Task: estimate the r²SCAN+rVV10 result for a Ga atom (in CH5GaN; bonded to N and C, and to 2 O of the surface) of the adsorbed product of the step O-GaMe2* + NH3 → O-GaMe(NH2)* + CH4 (earlier: GaMe3 binds at O-H and loses Me as CH4) on hydroxylated α-cristobalite SiO2(101) (single silanols, 4.9 OH/nm²) (surface concentration Γ = 0.61 nm⁻²) (remark: the product may have lower forms).
Answer: r(Ga-N) 1.89 Å, r(Ga-C) 1.93 Å, shortest Ga–O_surf bond distance 1.84 Å, longest Ga–O bond length to the surface 2.14 Å and height relative to the topmost heavy atom of the surface before adsorption 0.9 Å